Computed values

* Al(CH3)2Cl adsorbed on Al-terminated θ-CuAl2(001) precovered with 3.8 (Cp) per nm², cell cross-section 1.83 nm^2: rev-vdW-DF2 (remark: the surface itself rearranges; an adsorbed state may be short-lived; the search may have missed a lower arrangement of the layer) sum of net atomic Bader charges over the adsorbate -0.03 e, work-function difference between the surface with and without the adsorbate 0.39 eV, harmonic ν_max of the adsorbate 2996 cm⁻¹
* H2O2 on CH2CHCH2-precovered Ir(111) (2.9 CH2CHCH2/nm²), cell cross-section 1.03 nm^2: rev-vdW-DF2 sum of net atomic Bader charges over the adsorbate -0.10 e, work-function difference between the surface with and without the adsorbate 0.58 eV, harmonic ν_max of the adsorbate 3229 cm⁻¹
* CCHCHC on CO-precovered Rh(111) (4.0 CO/nm²), cell cross-section 1.01 nm^2: rev-vdW-DF2 sum of net atomic Bader charges over the adsorbate -0.48 e, work-function difference between the surface with and without the adsorbate -0.54 eV, harmonic ν_max of the adsorbate 3078 cm⁻¹